DFT results

GGA-PBE run on GaAl6Sb7 (I-4m2), +1% biaxial strain in the (001) plane finished: electron band mass = 0.15 mₑ
MS2 run on lead antimonide PbSb (Fm-3m, #225), on the lattice of PbBi (remark: doubtful: the k-mesh, or the interpolation on it, may be too coarse) finished: DOS near E_F (about ±0.2 eV) = 0.697 states/eV per atom, Fermi velocity averaged over the Fermi surface = 11.65 10⁵ m/s
GGA-PBEsol run on TaMo intermetallic (Cmmm, #65), -0.8% biaxial strain in the (001) plane finished: average volume per atom = 16 Å³/atom
GGA-PBEsol run on In2O3 (Pnma) finished: relative energy E_rel (reference: Ia-3 structure) = 210.6 meV atom⁻¹
WC run on Nb2InC MAX phase (P63/mmc, #194), +1.5% biaxial strain in the (11-20) plane finished: DOS near E_F (about ±0.2 eV) = 0.473 states/eV per atom
GGA-PBE run on 3R-MoSSe (R3m), +1% biaxial strain in the (0001) plane finished: harmonic average of the effective mass of holes over crystal directions = 0.722 mₑ
PBE0@PBE run on ferroelectric orthorhombic ZrO2, +2.25% uniaxial strain along [001] finished: calculated band gap = 6.5 eV [measured: unstrained ZrO2 (phase not stated): band gap 5.8 eV (indirect)]
GGA-PBE run on zirconium niobium nitride ZrNbN2 (P4/mmm, #123) finished: D(E_F) = 0.413 states/eV per atom, Fermi velocity averaged over the Fermi surface = 9.010 10⁵ m/s
GGA-PBE run on VAl2 intermetallic (P6/mmm, #191) finished: lowest optical phonon frequency at Γ (imaginary shown as negative) = 27.90 cm⁻¹
GGA-PBEsol run on YMg3Si2 (P6/mmm), at 0.5 GPa finished: relative change in volume ΔV/V_0 = -0.789 %
r2SCAN+SOC run on Si2GeC (P63mc, #186), +4.5% biaxial strain in the (0001) plane finished: D(E_F) = 0.107 states/eV per atom
PET-OMAD-S (machine-learned potential) run on rock salt TiN (Fm-3m, #225) finished: polycrystalline shear modulus in the Voigt-Reuss-Hill approximation = 167.0 GPa, polycrystalline Young's modulus (Hill) = 418.8 GPa, c11 = 595.5 GPa, c12 = 127.5 GPa, c44 = 132.9 GPa, Poisson's ratio (Voigt–Reuss–Hill average) = 0.254 [measured: shear modulus 192 GPa (cubic), Young's modulus 450 GPa (298 K), C11 625 GPa (cubic), C12 165 GPa (cubic), C44 170 GPa (cubic), Poisson's ratio 0.25]
MACE-MPA-0 (machine-learned potential) run on cadmium copper chloride CdCuCl4 (I-4, #82) finished: polycrystalline shear modulus in the Voigt-Reuss-Hill approximation = 4.96 GPa, polycrystalline Young's modulus (Hill) = 12.23 GPa, c11 = 17.77 GPa, c12 = -0.88 GPa, c13 = 5.07 GPa, c33 = 14.69 GPa
r²SCAN run on Cd2HgS2Se (P3m1), +1.6% biaxial strain in the (0001) plane (remark: without LO-TO splitting) finished: highest-frequency Γ mode without LO–TO splitting = 276 cm⁻¹
GGA-PBE run on Ga4B3P7 (Cm, #8), +3% uniaxial strain along [001] finished: average volume per atom = 17 Å³/atom
GGA-PBEsol run on L10 NiCu, +0.5% uniaxial strain along [110] finished: average volume per atom = 11 Å³/atom